Computed values

TPSSh run on C2BiO3 (space group C2/m), -2.4% biaxial strain in the (100) plane finished: calculated minimum direct band gap = 3.433 eV
HSE06 run on rhombohedral perovskite potassium niobium oxide, (10-10) plane strained biaxially by +0.5% finished: calculated minimum direct band gap = 4.579 eV